formula & case & theory & remark & result \\
\hline
O-deficient site (V_O) with added S close to the a-SiO$_2$/a-InGaZnO$_4$ interface & 0.3 Å into the amorphous SiO2 from interface 1 & HISS & one site in one model; not checked against measurements & binding energy (positive if bound) relative to a free S atom (charge +1 before and after) 2.56 eV; binding energy (positive if bound) relative to a free S atom (charge 0 before and after) 4.30 eV; binding energy (positive if bound) relative to a free S atom (Fermi level at the CBM of amorphous InGaZnO4) 4.30 eV \\
Al_Ni at the NiSi$_2$(111) (Si-terminated)/TiN(111) (Ti-terminated) coincidence interface & one solute atom per 0.88 nm², matched at 7:12 surface cells, rotated by 10.9°, TiN strained by -2.8% and -2.8% & r2SCAN meta-GGA & not checked against measurements; an idealized interface, with no sites tried inside the TiN; the conductor would break within itself first & free-surface segregation energy from a substitutional site in bulk NiSi2 (negative if bound) (solute on the TiN fracture surface) -0.52 eV \\
the first intermediate in the aqueous cleavage of the Ti-O bond of Ti(OH)3-OTi(OH)3 (a cluster model of TiO2) by HF2⁻ & 1 further explicit water, etchant at 1 mol/L, a path on which the metal first binds the new group; at this point: with the bond whole and a new group other than water on the metal & ωB97M-V/SMD//B3LYP-D4 & - & Ti-O Wiberg bond order (bond to the leaving group) 0.96; intrinsic atomic orbital charge on the central Ti 1.55 e; intrinsic atomic orbital charge on the leaving O -0.79 e; Ti-F Wiberg bond order (new bond) 0.75 \\
rock-salt MgO co-substituted on the Mg site by 2 Zr and 4 Li in 16 formula units & lowest arrangement found, stress-free, space group C2/m, pseudocubic axes a ≤ b ≤ c & r2SCAN+rVV10 & this method missed its lab check & soft-mode frequency along a 253 cm-1; soft-mode frequency along b 257 cm-1; soft-mode frequency along c 257 cm-1; soft-mode share of the ionic permittivity along a 0.18; soft-mode share of the ionic permittivity along b 0.12; soft-mode share of the ionic permittivity along c 0.12 \\
Ti in place of one Zr atom 4.6 Å below the Si-terminated ZrSi2(021) surface & axes c < a < b & r2SCAN+rVV10 on rescaled rev-vdW-DF2 geometries & the same calculation in rev-vdW-DF2 missed its lab check on pure metals & substitution energy (Ti taken from solid Ti, Zr returned to solid Zr) 0.59 eV \\
MoSSe bilayer sliding from AbA BcB to AbA CaC stacking, lower layer S-Mo-Se and upper layer Se-Mo-S from the bottom & under a vertical pressure of 1 GPa, sites lettered from the bottom, anions in capitals & optB86b-vdW & not checked against measurements & lattice constant (fixed at the lone layer's) 3.225 Å; change in the electrostatic potential step (vacuum above minus below) 99.7 mV; switchable 2D polarization (half the magnitude of the change in the vertical dipole per area) 0.441 pC/m; 2D elastic constant C11 of one layer 127.1 N/m; 2D elastic constant C12 of one layer 28.4 N/m \\
antiferrodistortive strontium titanate & ruthenium incorporated on the titanium sublattice (RuTi), charge 0, spin 1, about C1 symmetry, nucleus: Sr with 12 O at 2.65 to 2.87 Å, 3.39 Å from the atom with the most spin & HSE06 hybrid DFT & some of the distortion may be the host's own; the sign means little, as η is near 1 & quadrupole coupling eQVzz/h of ⁸⁷Sr 2.99 MHz; field-gradient asymmetry η 0.91 \\
gaseous PF2 & name: phosphorus difluoride & binary-encounter-Bethe (BEB) theory on G0W0 levels//ωB97X-D3(BJ) & not checked against measurements & electron-impact ionization rate coefficient (Maxwellian electrons, kT = 2 eV) 1.1e-16 m³/s; electron-impact ionization rate coefficient (Maxwellian electrons, kT = 3 eV) 8e-16 m³/s; electron-impact ionization rate coefficient (Maxwellian electrons, kT = 5 eV) 5.2e-15 m³/s; electron-impact ionization rate coefficient (Maxwellian electrons, kT = 10 eV) 2.9e-14 m³/s \\